When Mo4GaSe4S4 (Cm) is calculated with DFT (PBEsol), the lattice parameter along the a axis is 11.94 Å, the lattice constant b is 7.017 Å, the unit-cell parameter c is 6.928 Å, the mass per unit volume is 6.214 g/cc, the average nearest-neighbor distance ⟨dNN⟩ is 2.366 Å and the conventional unit cell angle β is 124.3 °.